When the (10-10) surface of MgCd2Se3 (P-3m1) (13.7 Å film) is calculated with LAK, the ionisation energy is 6.08 eV.
When a (100) thin film of Ta$_2$Al$_3$ (thickness ≈ 9 Å, Ru substituted for the outermost Al) is calculated with DFT-HSE06, the work function φ is 4.15 eV.
We ran DFT-HSE06 on the (110) surface of YbAu2 (I4/mmm) (12.9 Å film) and found that its work function φ is 3.33 eV.
When a neutral $\mathrm{La_{i}}$ center in tetragonal LaZn$_2$Al$_2$ (I4/mmm) (25 atoms per supercell) is calculated with EV93, the DOS within ~0.4 eV of E$_F$ is 0.379 states/eV per atom.
We ran DFT-HSE06 on tetragonal Ti$_3$Nb$_2$ (I4/mmm) (remark: doubtful: it includes the strain energy of another functional's geometry) and found that its E$_f$ is 0.13 eV atom⁻¹.
We ran DFT-HSE06 on the (100) tetragonal MgTe surface (P4$_2$/mnm) (3.9 Å thick film) and found that its electron affinity (EA) is 2.67 eV.
When orthorhombic Cu$_2$GeS$_2$Se (Imm2) is calculated with SevenNet-0 (machine-learned potential), the E$_f$ is -0.31 eV atom⁻¹.
We ran DFT-PBEsol on Ca4Mg (I4/m) and found that its DOS within ~0.2 eV of E$_F$ is 1.205 states/eV per atom, its G$_H$ is 7.52 GPa, its Hill Young's modulus E$_H$ is 20.10 GPa, its elastic stiffness constant C$_{11}$ is 31.29 GPa, its elastic stiffness constant C$_{12}$ is 12.87 GPa and its elastic stiffness constant C$_{13}$ is 16.30 GPa.
When N substituting for O (site 1 of 4) in LaCrO4 (P21/c) (1 in 16) is calculated with DFT-PBEsol, the energy of substitution is 2.75 eV.
We ran vdW-DF-cx on the (010) monoclinic MnGa$_2$O$_4$ surface (C2/m) (7.5 Å thick film) (remark: not the ground state) and found that its ionisation energy is 4.36 eV.
We ran HISS on orthorhombic Cs$_2$SnBrI$_3$ (Immm) and found that its calculated lowest direct bandgap is 1.579 eV and its hole conductivity effective mass (directional harmonic mean) is 0.167 m_e.
When orthorhombic SrCd$_6$Zn$_2$Ag$_2$ (Amm2) is calculated with DFT-PBEsol, the polycrystalline transverse sound velocity is 1.500 km/s and the Debye temperature from elastic constants is 182.3 K.
When orthorhombic ScSbTe$_3$ (Pnma) is calculated with DFT-HSE06, the calculated energy band gap is 1.17 eV.
When the (100) tetragonal YRh$_2$Zn$_4$ surface (P4$_2$/mnm) (3.7 Å thick film) is calculated with DFT-PBEsol (remark: doubtful), the work function φ is 4.12 eV.
We ran DFT-PBEsol on a $\mathrm{Tl_{In}}$ center in rhombohedral La$_4$AuAg$_2$In (R-3m) (1 out of 4) and found that its DOS within ~0.4 eV of E$_F$ is 0.947 states/eV per atom.
When trigonal Y$_2$HfN$_3$ (P-3m1) is calculated with MS1, the DOS within ~0.4 eV of E$_F$ is 0.181 states/eV per atom.